Relaxed structures from a DFT study of interstitial Cl in Zn4SeS3 (P-43m)

They can include metastable forms and reference structures, such as a clean host or a free molecule. Learned potentials proposed many of the starting structures, and made any amorphous part.

A periodic cell (ClS18Se6Zn24, charge -1), relaxed in r2SCAN with forces of up to 0.13 eV/Å left:
49
Lattice="-5.4591 -5.4591 5.4591 -5.4591 5.4591 5.4591 -5.4591 0 -10.9182" pbc="T T T"
S -8.093 0.287 -8.149
Zn -6.775 1.527 -6.777
Zn -9.547 3.998 -6.817
Zn -9.206 -1.149 -6.58
Se -5.481 -0.038 -5.424
S -8.186 2.729 -5.392
S -8.11 -2.742 -5.127
Zn -9.543 -4.109 -3.974
Zn -9.491 1.362 -4.035
Zn -12.318 4.023 -4.031
Zn -6.794 -1.382 -3.873
S -10.887 -2.701 -2.717
S -2.838 -0.095 -2.733
S -8.163 0.029 -2.654
S -10.782 2.689 -2.692
S -5.468 2.682 -2.715
Zn -6.901 -4.101 -1.366
Zn -4.085 -1.464 -1.361
Zn -9.542 -1.358 -1.41
Zn -12.365 1.38 -1.377
Zn -6.829 1.389 -1.315
Zn -9.498 4.016 -1.332
S -8.293 -2.77 -0.07
Se -10.958 -0.024 0.026
Se -0.023 -0.007 0.013
Se -5.469 -0.056 0.066
S -8.201 2.681 0.066
Zn -9.529 -4.097 1.4
Zn -7.005 -1.462 1.353
Zn -9.571 1.374 1.426
Zn -4.099 1.434 1.429
Zn -6.899 4.032 1.447
Zn -12.325 -1.415 1.459
S -5.86 -2.873 2.64
S -8.251 -0.04 2.702
Cl -2.945 -2.672 2.838
S -13.664 -0.054 2.786
S -10.921 2.666 2.811
S -5.502 2.71 2.752
Zn -9.535 -1.431 4.048
Zn -6.887 1.331 3.991
Zn -6.999 -4.161 4.063
S -8.187 2.642 5.328
S -8.252 -2.769 5.443
Se -10.976 -0.089 5.442
Se -5.485 -0.023 5.477
Zn -6.882 -1.511 6.833
Zn -9.668 1.343 6.878
S -8.205 -0.22 8.18

A periodic cell (ClS36Se12Zn48, charge -1), relaxed in r2SCAN:
97
Lattice="5.4591 10.9182 5.4591 5.4591 5.4591 -10.9182 -5.4591 10.9182 -5.4591" pbc="T T T"
Cl 2.728 19.123 -13.647
Zn 1.376 14.91 -12.305
Zn 4.09 17.77 -12.286
Se 0.002 10.927 -10.917
S 2.734 13.623 -10.906
Se 0.004 16.387 -10.927
Se 5.474 16.365 -10.901
S 2.723 19.116 -10.676
Zn 3.989 9.538 -9.543
Zn 1.405 12.323 -9.516
Zn -1.386 15.005 -9.526
Zn 4.029 14.984 -9.525
Zn 6.839 23.238 -9.537
Zn 1.378 17.754 -9.44
Zn 4.074 20.47 -9.445
S 0.024 8.206 -8.201
S 5.219 8.188 -8.186
S 2.703 10.94 -8.187
S 8.195 11.174 -8.179
S 0.019 13.661 -8.223
S 5.434 13.684 -8.198
S 2.727 16.353 -8.158
S 5.488 19.113 -8.168
S 5.421 24.538 -8.189
S 2.715 21.869 -8.147
Zn -1.372 12.299 -6.935
Zn 4.066 12.321 -6.893
Zn 1.393 14.953 -6.853
Zn 6.843 14.974 -6.858
Zn 4.068 17.771 -6.878
Zn 1.381 20.437 -6.865
Zn 6.865 20.461 -6.864
Zn 3.98 6.842 -6.831
Zn 1.393 9.547 -6.845
Zn 6.83 9.558 -6.83
Zn 4.04 23.25 -6.826
S -2.725 13.649 -5.698
Se 0 5.468 -5.457
Se -0.008 10.927 -5.452
S 2.759 13.643 -5.489
Se 0.021 16.405 -5.478
Se 5.46 16.385 -5.459
S 2.731 19.101 -5.486
S 8.161 19.104 -5.491
S 2.718 2.746 -5.436
S 2.693 8.202 -5.439
Se 5.439 10.948 -5.439
S 8.177 13.691 -5.421
Zn 1.401 6.863 -4.052
Zn -1.388 9.449 -4.083
Zn 4.065 9.496 -4.068
Zn -4.088 12.301 -4.09
Zn 1.475 12.296 -4.077
Zn -1.373 15.023 -4.082
Zn 4.052 14.978 -4.077
Zn 1.414 17.788 -4.053
Zn 6.868 17.774 -4.059
Zn 4.068 20.412 -4.092
Zn 6.865 12.329 -4.044
Zn 9.515 15.001 -4.032
S 2.733 5.481 -2.756
S 2.745 21.811 -2.774
S -2.731 5.486 -2.731
S 0.011 8.165 -2.724
S 5.426 8.185 -2.698
S -2.732 10.696 -2.732
S 2.761 10.894 -2.732
S 5.43 13.641 -2.728
S 0.239 13.66 -2.732
S 2.771 16.411 -2.742
S 8.143 16.351 -2.712
S 0.038 19.151 -2.74
Zn 1.377 4.079 -1.47
Zn -1.38 6.852 -1.38
Zn 4.026 6.861 -1.39
Zn 1.392 9.527 -1.429
Zn 4.04 12.312 -1.388
Zn 1.475 15.012 -1.382
Zn 6.825 14.952 -1.391
Zn 4.095 17.793 -1.419
Zn -1.372 17.877 -1.372
Zn 1.428 20.459 -1.403
Se 0.006 5.452 0.007
S 2.719 8.227 -0.026
Se 5.459 10.925 0.001
S 2.752 13.655 0.032
Se -0.008 16.382 -0.007
S 2.728 19.077 -0.038
Zn 1.378 6.933 1.378
Zn 4.06 9.515 1.384
Zn 1.408 12.323 1.408
Zn 6.859 12.315 1.409
Zn 4.057 15.002 1.408
S 2.722 10.9 2.722
S 5.428 13.643 2.705
Zn 4.037 12.317 4.038
Se 5.435 10.91 5.435

A periodic cell (ClS36Se12Zn48, atomic moments summing to 0.7 μB), relaxed in r2SCAN:
97
Lattice="5.4591 10.9182 5.4591 5.4591 5.4591 -10.9182 -5.4591 10.9182 -5.4591" pbc="T T T"
S 2.714 21.797 -13.647
S 2.741 16.564 -13.472
Zn 1.395 14.967 -12.34
Zn 4.09 17.917 -12.189
Se 5.441 10.898 -10.925
S 2.721 13.638 -10.937
Se -0.017 16.348 -10.91
Se 5.475 16.403 -10.885
Se 5.401 21.769 -10.922
S 2.674 19.138 -10.84
Zn 4.051 9.491 -9.53
Zn 1.386 12.292 -9.544
Zn 6.849 12.274 -9.524
Zn -1.423 14.957 -9.516
Zn 4.052 14.966 -9.536
Zn 1.359 17.747 -9.502
Zn 6.867 17.79 -9.485
Zn 4.023 20.422 -9.466
Zn 6.6 22.976 -9.247
S 5.447 8.17 -8.195
S 2.713 10.887 -8.213
S -0.012 13.617 -8.204
S 5.459 13.627 -8.216
S 2.718 16.355 -8.198
S 8.195 16.38 -8.179
S 5.435 19.082 -8.162
S 2.692 21.812 -8.153
S 8.177 21.714 -8.099
S 5.323 24.537 -8.086
Zn 4.062 6.828 -6.862
Zn 1.402 9.478 -6.867
Zn 6.838 9.497 -6.86
Zn -1.432 12.318 -6.868
Zn 4.068 12.27 -6.915
Zn 6.866 14.948 -6.889
Zn 1.389 14.952 -6.884
Zn 4.043 17.735 -6.849
Zn 6.845 20.338 -6.793
Zn 1.368 20.397 -6.838
Zn 3.955 23.209 -6.78
Se -0.032 5.49 -5.457
S 2.734 8.173 -5.47
Se -0.019 10.897 -5.473
Se 5.446 10.905 -5.467
S -2.744 13.642 -5.469
S 2.72 13.578 -5.537
S 8.183 13.619 -5.473
Se -0.015 16.335 -5.489
Se 5.473 16.335 -5.489
S 8.227 19.04 -5.456
S 2.712 19.071 -5.453
Se 5.438 21.808 -5.466
Se -5.4 10.854 -5.449
Zn 4.099 14.847 -4.172
Zn 1.413 6.868 -4.055
Zn 4.046 9.51 -4.065
Zn -4.039 12.316 -4.051
Zn 1.402 12.317 -4.083
Zn 6.864 12.281 -4.069
Zn 9.511 14.937 -4.073
Zn -1.41 14.96 -4.07
Zn 1.382 17.724 -4.068
Zn 6.898 17.713 -4.098
Zn 4.044 20.409 -4.071
Cl -2.696 8.322 -4.032
Zn -1.063 9.869 -3.6
S 2.753 16.205 -2.896
S -0.134 19.079 -2.87
S 5.532 19.097 -2.818
S 2.732 21.884 -2.803
S 2.714 5.438 -2.734
S 5.427 8.173 -2.721
S 2.741 10.938 -2.736
S 5.484 13.631 -2.746
S 0.007 13.651 -2.733
S 8.196 16.349 -2.735
S 0.169 8.196 -2.588
Zn 4.182 17.641 -1.659
Zn 1.299 20.506 -1.636
Zn 1.381 4.049 -1.409
Zn 4.043 6.828 -1.404
Zn -1.408 6.861 -1.424
Zn 4.072 12.339 -1.417
Zn 1.432 14.979 -1.423
Zn 6.831 14.995 -1.399
Zn -1.409 17.769 -1.427
Zn 1.505 9.568 -1.305
S 2.273 18.592 -0.978
S 2.732 8.141 0.013
Se 5.433 10.915 -0.017
S 2.726 13.64 -0.006
S 8.127 13.669 0.019
Zn 3.99 9.539 1.347
Zn 6.812 12.332 1.376
Zn 4.037 14.965 1.388
S 5.442 13.64 2.727
Zn 4.11 12.271 4.074

A periodic cell (ClS36Se12Zn48, charge -1), relaxed in r2SCAN:
97
Lattice="5.4591 10.9182 5.4591 5.4591 5.4591 -10.9182 -5.4591 10.9182 -5.4591" pbc="T T T"
S 2.707 16.518 -13.49
Zn 4.047 12.305 -12.315
Zn 1.376 14.964 -12.311
Zn 4.059 17.879 -12.214
Se 5.443 10.895 -10.905
S 2.711 13.634 -10.915
Se -0.008 16.377 -10.887
Se 5.45 16.4 -10.887
S 2.699 19.159 -10.849
Zn 4.046 9.481 -9.524
Zn 1.369 12.307 -9.507
Zn -1.407 14.98 -9.484
Zn 4.04 14.97 -9.522
Zn 1.387 17.784 -9.484
Zn 6.799 17.844 -9.485
Zn 4.079 20.487 -9.515
Zn 6.671 23.062 -9.273
S -2.749 11.019 -8.254
S 5.442 8.166 -8.18
S 2.703 10.868 -8.216
S 8.168 10.888 -8.182
S 5.461 13.629 -8.214
S -0.003 13.655 -8.162
S 2.713 16.363 -8.182
S 8.111 16.469 -8.17
S 5.409 19.129 -8.152
S 8.172 21.736 -8.095
S 2.726 21.806 -8.145
S 5.343 24.551 -8.081
Zn 1.397 9.461 -6.851
Zn 6.842 9.5 -6.865
Zn 4.071 12.237 -6.945
Zn -1.438 12.328 -6.864
Zn 6.866 14.966 -6.886
Zn 4.058 6.832 -6.847
Zn 1.37 15.01 -6.812
Zn 4.022 17.761 -6.835
Zn 1.386 20.412 -6.811
Zn 6.829 20.374 -6.777
Zn 3.985 23.208 -6.765
S 2.707 13.521 -5.59
Se -0.039 10.88 -5.475
Se 5.456 10.904 -5.463
S 8.164 13.635 -5.451
Se 5.464 16.337 -5.488
S 8.216 19.054 -5.456
S 2.7 2.78 -5.439
Se -0.022 5.483 -5.447
S 2.748 8.181 -5.441
Se -5.416 10.877 -5.449
S -2.726 13.665 -5.444
Se 0.078 16.44 -5.353
S 2.713 19.083 -5.441
Se 5.426 21.806 -5.408
Cl -2.711 8.28 -4.388
Zn 4.177 14.686 -4.25
Zn -4.042 12.323 -4.054
Zn 1.37 12.318 -4.102
Zn 6.908 12.256 -4.056
Zn 9.512 14.944 -4.072
Zn -1.372 15.006 -4.059
Zn 6.905 17.711 -4.098
Zn 1.418 6.862 -4.042
Zn 4.061 9.529 -4.036
Zn 4.007 20.378 -3.997
Zn 1.522 17.857 -3.754
Zn -1.186 9.779 -3.677
S 2.882 15.933 -2.936
S -0.41 19.251 -2.906
S 5.567 19.071 -2.805
S -0.014 2.737 -2.725
S 2.739 5.46 -2.691
S 5.441 8.19 -2.705
S 2.721 10.956 -2.742
S -0.017 13.628 -2.727
S 5.543 13.577 -2.74
S 8.2 16.354 -2.729
S 0.097 8.18 -2.622
Zn 4.173 17.526 -1.717
S 2.22 18.565 -1.684
Zn 1.188 20.527 -1.699
Zn 1.455 14.954 -1.452
Zn 1.389 4.051 -1.396
Zn 1.433 9.576 -1.367
Zn 4.063 12.356 -1.42
Zn 6.836 14.994 -1.403
Zn -1.423 17.829 -1.446
Zn 4.096 6.833 -1.331
S 2.668 8.17 -0.048
Se 5.426 10.947 -0.018
S 2.712 13.633 0.018
Se 0.013 16.388 -0.047
Zn 3.818 9.671 1.275
Zn 1.405 6.833 1.394
Zn 6.823 12.369 1.368
Zn 4.029 14.971 1.394
Zn 4.097 12.291 4.074

A periodic cell (ClS18Se6Zn24, charge -1), relaxed in r2SCAN with forces of up to 0.10 eV/Å left:
49
Lattice="-5.4591 -5.4591 5.4591 -5.4591 5.4591 5.4591 -5.4591 0 -10.9182" pbc="T T T"
Se -5.504 -0.009 -10.85
Zn -6.906 -1.44 -9.466
Zn -9.582 -1.656 -6.778
Zn -9.564 4.049 -6.805
Zn -7.254 1.058 -6.574
S -8.006 -2.979 -5.803
Se -10.894 -0.078 -5.401
S -8.306 2.709 -5.364
Se -5.587 -0.119 -5.349
Zn -9.252 -4.218 -4.203
Zn -4.127 1.311 -4.032
Zn -7.173 -1.562 -3.887
Zn -9.489 1.338 -3.92
S -9.277 -2.23 -3.22
Cl -12.007 -3.015 -2.766
S -10.899 2.722 -2.76
S -2.785 -0.056 -2.665
S -7.99 0.363 -2.51
Zn -12.192 1.191 -1.636
Zn -6.931 -4.09 -1.382
Zn -4.122 -1.452 -1.357
Zn -9.586 4.035 -1.337
Zn -9.209 -1.266 -1.238
Zn -6.726 1.646 -1.206
Se -10.901 -0.092 -0.022
Se -5.469 -0.017 0.069
S -8.227 2.792 0.131
S -8.154 -2.81 0.155
Zn -12.306 -1.49 1.398
Zn -9.587 1.382 1.414
Zn -6.875 -1.403 1.477
Zn -4.05 1.352 1.479
Zn -6.864 4.071 1.495
S -10.852 -2.692 2.73
S -5.559 -2.813 2.76
S -13.613 -0.154 2.779
S -2.923 -0.223 2.777
S -8.186 0.041 2.758
S -10.963 2.677 2.779
S -5.463 2.703 2.78
Zn -9.541 -1.337 4.028
Zn -6.924 -4.119 4.099
Zn -6.816 1.357 4.134
S -8.334 -2.787 5.368
Se -10.96 -0.032 5.481
S -8.211 2.69 5.488
Zn -7.106 -1.346 6.669
Zn -9.597 1.404 6.866
S -8.303 -0.054 8.122

A periodic cell (ClS18Se6Zn24, charge +1), relaxed in r2SCAN:
49
Lattice="-5.4591 -5.4591 5.4591 -5.4591 5.4591 5.4591 -5.4591 0 -10.9182" pbc="T T T"
Zn -6.745 -1.294 -9.439
S -8.145 0.098 -8.187
Zn -6.843 1.492 -6.81
S -8.302 -2.689 -5.533
Se -10.884 0.05 -5.461
Se -10.914 -5.339 -5.442
Se -5.533 0.036 -5.389
S -8.194 2.807 -5.433
Zn -7.083 -1.316 -4.154
Zn -12.306 -1.292 -4.053
Zn -9.578 1.517 -4.065
Zn -9.546 -3.967 -4.023
Zn -4.156 1.412 -3.983
S -2.503 0.216 -2.813
S -10.951 -2.648 -2.715
S -8.318 0.089 -2.729
S -10.932 2.776 -2.659
Zn -6.989 1.502 -1.461
Zn -7.07 -4.131 -1.355
Zn -9.605 -1.322 -1.371
Se -5.602 -1.325 -1.379
Zn -12.358 1.453 -1.382
Zn -14.934 -1.257 -1.329
Zn -3.299 -1.222 -1.316
Zn -9.603 4.107 -1.32
S -8.343 -2.722 0.025
Se -10.975 0.066 0.049
S -8.2 2.842 0.047
Cl -5.663 0.621 0.485
Zn -6.736 4.146 1.343
Zn -6.961 -1.427 1.356
Zn -9.477 1.433 1.365
Zn -12.356 -1.346 1.457
Zn -3.862 1.7 1.578
S -11.266 2.54 2.504
S -5.407 -2.563 2.621
S -13.783 -0.021 2.741
S -8.175 0.066 2.715
S -10.947 -2.683 2.801
S -5.409 2.9 2.802
Zn -9.511 -1.313 4.046
Zn -4.058 -1.282 4.011
Zn -6.745 1.412 4.008
Zn -6.707 -3.856 4.051
S -8.147 -2.621 5.426
Se -10.883 0.126 5.397
S -7.945 2.719 5.549
Zn -9.491 1.497 6.822
S -8.197 0.082 8.175

A periodic cell (ClS36Se12Zn48, charge +1), relaxed in r2SCAN:
97
Lattice="5.4591 10.9182 5.4591 5.4591 5.4591 -10.9182 -5.4591 10.9182 -5.4591" pbc="T T T"
S 0.041 13.623 -13.631
S 2.745 16.385 -13.626
Zn 1.381 14.994 -12.344
Zn 4.073 17.772 -12.287
S 2.643 13.597 -11.002
S 2.769 8.196 -10.929
Se -0.019 16.384 -10.945
Se 5.473 16.362 -10.889
S 2.723 19.104 -10.914
Zn 3.891 15.003 -9.674
Zn 4.087 9.544 -9.513
Zn 1.348 12.301 -9.543
Zn -1.405 14.982 -9.537
Zn 1.331 17.807 -9.545
Zn 4.08 20.404 -9.533
S 5.151 13.362 -8.477
S 2.764 5.481 -8.196
S 5.48 8.219 -8.183
S 2.627 10.841 -8.22
S -0.025 13.641 -8.207
S 2.637 16.384 -8.236
S 5.485 19.057 -8.177
S 2.754 21.835 -8.236
S -0.033 8.243 -8.109
Zn 3.982 17.79 -6.962
Zn 4.069 6.905 -6.851
Zn -1.423 12.323 -6.875
Zn 1.34 14.977 -6.871
Se 5.332 14.952 -6.893
Zn 1.437 20.448 -6.904
Zn 6.866 20.435 -6.865
Zn 4.059 23.224 -6.887
Zn 1.353 9.534 -6.778
Zn 6.869 9.543 -6.843
Zn 3.888 12.18 -6.835
Zn 7.638 15.066 -6.795
Se 0.022 5.466 -5.457
Se 5.457 10.959 -5.467
S 2.634 13.616 -5.456
S -2.703 13.676 -5.452
Se 0.001 16.392 -5.453
S 2.722 19.102 -5.491
Se 5.434 21.805 -5.487
S 2.751 24.576 -5.496
S 2.736 8.213 -5.445
Se -0.058 10.936 -5.433
Se -5.372 10.954 -5.441
S 8.461 13.576 -5.359
Cl 5.241 16.863 -4.979
Zn -1.427 9.504 -4.053
Zn 4.062 9.553 -4.051
Zn 6.892 12.345 -4.096
Zn 1.433 17.759 -4.072
Zn 4.044 20.424 -4.072
Zn 1.419 6.869 -4.047
Zn 1.33 12.302 -4.031
Zn -4.002 12.362 -4.024
Zn 3.98 14.871 -4.035
Zn -1.371 14.983 -4.047
Zn 9.669 15.037 -3.986
Zn 7.005 17.993 -3.869
S 0.087 2.785 -2.758
S 5.499 13.68 -2.772
S 2.764 5.487 -2.732
S 0.001 8.191 -2.731
S 5.452 8.224 -2.735
S 2.719 10.937 -2.731
S -0.013 13.649 -2.7
S 2.723 16.345 -2.726
S -2.689 16.388 -2.703
S 0.066 19.102 -2.745
S 2.73 21.841 -2.748
Zn 1.458 4.089 -1.407
Zn -1.395 6.846 -1.427
Zn 4.085 6.884 -1.405
Zn 1.394 9.522 -1.412
Zn 4.086 12.318 -1.437
Zn 1.428 14.928 -1.394
Zn 6.88 15.008 -1.401
Zn -1.252 17.71 -1.423
Zn 4.049 17.742 -1.39
Zn 1.441 20.442 -1.398
Se 5.531 10.953 -0.067
Se 0.027 5.467 -0.013
S 2.767 8.229 0
S 2.77 13.618 -0.009
Se 0.067 16.319 0.018
S 2.727 19.09 0.002
Zn 1.521 6.812 1.345
Zn 4.21 9.512 1.316
Zn 1.433 12.298 1.407
Zn 6.897 12.335 1.373
Zn 4.082 14.963 1.379
Zn 1.424 17.761 1.408
S 3.009 11.046 2.642
S 2.751 16.345 2.72
Zn 4.229 12.419 4.087

A periodic cell (ClS18Se6Zn24, charge +1), relaxed in r2SCAN with forces of up to 0.11 eV/Å left:
49
Lattice="-5.4591 -5.4591 5.4591 -5.4591 5.4591 5.4591 -5.4591 0 -10.9182" pbc="T T T"
Zn -6.76 1.227 -7.168
Zn -9.463 -1.419 -6.878
S -8.627 2.371 -6.263
Se -10.904 -0.06 -5.47
Se -5.493 0.059 -5.455
S -8.15 -2.708 -5.449
Cl -7.74 2.607 -4.43
Zn -9.443 -4.05 -4.083
Zn -12.288 -1.442 -4.061
Zn -6.824 -1.399 -4.051
Zn -9.782 1.045 -3.691
S -10.84 -2.733 -2.758
S -13.556 0.085 -2.804
S -2.694 0 -2.727
S -10.902 2.744 -2.678
S -8.158 -0.122 -2.6
Zn -4.022 -1.396 -1.429
Zn -12.316 1.43 -1.353
Zn -6.795 -3.967 -1.316
Zn -9.489 -1.515 -1.291
Zn -6.838 1.39 -1.345
Zn -9.509 4.102 -1.341
Se -16.3 -0.019 -0.003
Se -10.874 0.011 0.009
Se -5.443 -0.047 -0.018
S -8.174 2.744 -0.012
S -8.154 -2.749 0.107
Zn -4.027 1.337 1.332
Zn -6.806 -1.401 1.443
Zn -9.448 1.417 1.415
Zn -6.861 4.093 1.352
Zn -9.514 -4.058 1.453
Zn -11.91 -0.994 1.87
S -2.702 -0.161 2.567
S -5.443 2.715 2.605
S -5.413 -2.746 2.743
S -8.126 0.006 2.74
S -10.879 2.732 2.717
S -10.776 -2.71 2.913
S -13.633 0.113 2.855
Zn -6.772 1.409 4.022
Zn -6.802 -4.08 4.06
Zn -9.362 -1.35 4.18
S -8.141 2.703 5.367
S -8.113 -2.781 5.49
Se -10.865 0.023 5.477
Zn -6.789 3.948 6.744
Zn -9.469 1.462 6.822
Zn -9.605 -1.179 9.254

A periodic cell (ClS18Se6Zn24, atomic moments summing to 0.7 μB), relaxed in r2SCAN with forces of up to 0.10 eV/Å left:
49
Lattice="-5.4591 -5.4591 5.4591 -5.4591 5.4591 5.4591 -5.4591 0 -10.9182" pbc="T T T"
Zn -6.836 -1.401 -9.448
S -8.137 0.124 -8.233
Zn -6.884 1.456 -6.787
S -8.724 -3.135 -6.386
Se -10.842 0.003 -5.454
Se -5.481 0.016 -5.404
S -8.184 2.792 -5.429
Zn -9.477 1.452 -4.056
Cl -7.824 -2.776 -4.043
Zn -9.701 -4.239 -3.825
Zn -6.49 -0.994 -3.506
S -10.967 -2.687 -2.663
S -2.703 0.063 -2.704
S -10.866 2.748 -2.71
S -8.195 0.208 -2.552
S -5.222 -2.646 -2.463
Zn -12.284 1.312 -1.607
Zn -6.861 -4.002 -1.399
Zn -14.953 -1.356 -1.399
Zn -9.569 -1.303 -1.363
Zn -6.809 1.572 -1.287
Zn -9.527 3.987 -1.265
Zn -3.868 -1.29 -1.206
S -8.238 -2.679 -0.043
Se -0.04 -0.025 0.018
Se -10.974 0.103 0.045
Se -5.427 0.09 0.037
S -8.178 2.766 0.14
Zn -6.95 -1.303 1.305
Zn -9.498 -4.012 1.4
Zn -12.333 -1.344 1.441
Zn -4.04 1.514 1.406
Zn -9.537 1.454 1.488
Zn -6.832 4.12 1.463
S -5.585 -2.666 2.559
S -10.896 -2.675 2.726
S -8.178 0.046 2.756
S -5.454 2.767 2.773
S -13.678 -0.102 2.883
Zn -4.157 -1.22 3.797
Zn -6.799 -4.005 4.028
Zn -9.508 -1.348 4.057
Zn -6.823 1.413 4.103
S -8.177 -2.721 5.389
Se -10.932 0.013 5.456
S -8.115 2.714 5.562
Zn -6.818 -1.466 6.759
Zn -9.537 1.399 6.864
S -8.183 -0.132 8.036

A periodic cell (ClS18Se6Zn24, atomic moments summing to 0.7 μB), relaxed in r2SCAN:
49
Lattice="-5.4591 -5.4591 5.4591 -5.4591 5.4591 5.4591 -5.4591 0 -10.9182" pbc="T T T"
S -8.148 -0.018 -8.192
Zn -6.866 1.425 -6.871
S -8.333 2.772 -5.661
Se -10.91 -5.445 -5.466
S -8.178 -2.675 -5.484
Se -10.871 0.036 -5.453
Se -5.459 0.045 -5.447
Zn -9.653 -3.858 -4.126
Zn -6.851 -1.373 -4.058
Zn -9.458 1.45 -4.059
Zn -12.294 4.059 -4.076
Zn -12.275 -1.271 -3.992
S -2.57 -0.139 -2.751
Cl -6.927 3.032 -2.806
S -5.46 -2.69 -2.716
S -10.969 -2.643 -2.684
S -8.219 -0.054 -2.712
S -10.878 2.764 -2.747
S -4.616 2.193 -2.229
Zn -6.847 -4.037 -1.443
Zn -9.526 -1.426 -1.365
Zn -4.01 -1.394 -1.413
Zn -12.294 1.472 -1.428
Zn -9.497 4.103 -1.416
Zn -6.945 1.205 -1.206
S -8.134 -2.713 -0.007
Se -10.928 0.039 -0.002
Se -5.415 -0.101 0.097
S -8.267 2.689 0.062
Zn -12.836 -0.946 0.992
Zn -9.312 -4.181 1.313
Zn -6.796 3.958 1.315
Zn -3.99 1.384 1.393
Zn -6.85 -1.438 1.477
Zn -9.556 1.403 1.482
S -8.145 0.033 2.745
S -13.844 0.269 2.703
S -5.44 2.682 2.661
S -5.451 -2.758 2.763
Zn -4.056 -1.371 4.036
Zn -6.867 -4.078 4.069
Zn -6.811 1.424 4.069
Zn -9.294 -1.359 4.179
Se -10.911 -0.031 5.385
S -8.167 2.724 5.454
S -8.027 -2.718 5.605
Zn -9.557 1.415 6.806
S -8.207 0.091 8.176
Zn -9.618 -1.334 9.366

A periodic cell (ClS18Se6Zn24, charge -1), relaxed in r2SCAN:
49
Lattice="-5.4591 -5.4591 5.4591 -5.4591 5.4591 5.4591 -5.4591 0 -10.9182" pbc="T T T"
Zn -6.82 1.459 -6.863
Zn -9.514 3.97 -6.854
Se -5.453 -0.034 -5.493
S -8.142 2.719 -5.439
S -8.175 -2.751 -5.259
Zn -9.423 1.355 -4.065
Zn -12.26 4.085 -4.098
Zn -9.495 -4.114 -4.001
Zn -6.828 -1.407 -4.022
S -2.764 -0.009 -2.798
S -10.873 -2.739 -2.74
S -13.628 -0.24 -2.744
S -8.123 -0.005 -2.703
S -10.671 2.708 -2.725
S -5.443 2.708 -2.746
Zn -4.051 -1.412 -1.478
Zn -6.835 -4.053 -1.42
Zn -9.498 -1.392 -1.447
Zn -12.274 1.375 -1.389
Zn -6.811 1.39 -1.379
Zn -9.419 4.037 -1.37
S -8.208 -2.749 -0.068
Se -10.888 -0.031 -0.004
Se -5.424 -0.041 -0.008
S -8.134 2.705 0.033
Zn -9.53 -4.068 1.341
Zn -6.913 -1.425 1.34
Zn -12.303 -1.409 1.403
Zn -9.511 1.397 1.387
Zn -4.062 1.451 1.364
Zn -6.841 4.058 1.411
S -5.666 -2.753 2.693
S -8.208 -0.028 2.667
S -2.709 0.217 2.709
S -10.902 2.71 2.709
S -5.469 2.713 2.704
S -13.594 -0.027 2.757
Zn -6.924 -4.103 4.023
Zn -9.499 -1.41 4.02
Zn -6.859 1.354 3.968
Zn -4.08 -1.377 4.075
S -8.172 2.709 5.231
S -8.2 -2.747 5.399
Se -10.921 -0.035 5.42
Se -5.464 0.014 5.465
Zn -6.832 -1.486 6.813
Zn -9.526 1.352 6.817
Cl -8.179 2.73 8.168
Se -10.884 0.012 10.875

A periodic cell (ClS18Se6Zn24, charge +1), relaxed in HSE06:
49
Lattice="-5.4591 -5.4591 5.4591 -5.4591 5.4591 5.4591 -5.4591 0 -10.9182" pbc="T T T"
Zn -6.927 1.423 -6.996
Cl -5.959 -0.517 -5.762
S -8.282 -2.848 -5.474
S -8.179 2.659 -5.514
Se -10.942 5.34 -5.422
Zn -9.571 -4.165 -4.072
Zn -9.575 1.391 -4.148
Zn -7.055 -1.604 -3.969
Zn -4.177 1.271 -3.303
S -10.948 -2.748 -2.822
S -8.179 0.061 -2.835
S -10.935 2.66 -2.751
S -2.695 -0.158 -2.457
S -5.599 2.794 -2.51
Zn -9.574 -1.303 -1.584
Zn -9.459 3.983 -1.514
Zn -12.335 1.346 -1.398
Zn -6.984 1.366 -1.296
Zn -4.136 -1.531 -1.248
S -7.95 -2.48 -0.312
Se -9.509 -4.077 -0.151
Se -10.916 -0.064 -0.033
Se -5.544 -0.044 0.035
S -8.282 2.745 0.041
Zn -12.295 -1.501 1.318
Zn -9.546 1.329 1.372
Zn -4.135 1.368 1.408
Zn -6.937 4.047 1.435
Zn -6.872 -1.4 1.537
S -13.612 -0.08 2.637
S -2.795 -0.048 2.694
S -10.881 2.724 2.66
S -5.522 2.696 2.729
S -5.518 -2.784 2.794
S -8.27 -0.035 2.772
Zn -12.222 1.314 3.916
Zn -4.089 4.002 4.043
Zn -4.089 -1.431 4.072
Zn -6.909 1.375 4.064
Zn -6.842 -4.083 4.206
Zn -9.567 -1.353 4.199
Se -5.504 -0.034 5.429
S -8.25 -2.758 5.497
Se -11.015 0.022 5.537
S -8.241 2.619 5.532
Zn -6.91 -1.401 6.832
Zn -9.574 1.346 6.945
Zn -6.917 3.984 6.878
S -8.217 -0.051 8.212

A periodic cell (ClS18Se6Zn24, net moment 1 μB), relaxed in HSE06 with forces of up to 0.13 eV/Å left:
49
Lattice="-5.4591 -5.4591 5.4591 -5.4591 5.4591 5.4591 -5.4591 0 -10.9182" pbc="T T T"
Se -5.462 0.007 -10.904
Zn -6.489 -1.022 -9.017
S -8.167 0.211 -8.008
Zn -6.792 1.579 -6.754
Zn -9.509 3.989 -6.769
S -8.236 -2.705 -5.534
Se -5.423 0.054 -5.464
S -8.166 2.777 -5.338
Zn -6.938 -1.338 -4.183
Zn -9.493 -4.03 -4.085
Zn -12.318 -1.372 -4.055
Zn -9.52 1.434 -4.018
S -5.579 -2.709 -2.926
S -10.882 -2.686 -2.755
S -2.696 0.079 -2.804
S -8.158 0.03 -2.743
S -13.653 -0.091 -2.634
S -10.733 2.763 -2.538
Zn -4.149 -1.304 -1.682
Zn -6.808 -4.029 -1.463
Zn -9.492 -1.358 -1.434
Zn -12.321 1.429 -1.417
Zn -6.802 1.373 -1.373
Zn -9.355 4.105 -1.263
S -8.176 -2.743 -0.102
Se -5.362 -0.051 -0.02
Se -10.929 -0.009 -0.034
S -8.113 2.683 0.067
Zn -6.811 -1.502 1.281
Zn -9.496 -3.983 1.369
Zn -9.525 1.365 1.382
Zn -3.991 1.405 1.376
Zn -6.832 4.043 1.426
Zn -12.275 -1.351 1.458
S -8.158 -0.14 2.566
S -13.635 0.031 2.732
S -5.372 2.74 2.691
S -10.901 -2.728 2.751
S -5.549 -2.738 2.801
Zn -6.753 1.286 3.824
Zn -9.481 -1.375 4.029
Zn -4.093 -1.346 4.03
Zn -6.923 -4.051 4.12
S -8.695 2.218 4.493
Se -10.946 -0.036 5.428
S -8.19 -2.684 5.468
Se -5.486 0.063 5.474
Cl -8.089 2.884 6.831
Zn -9.73 1.172 7.091
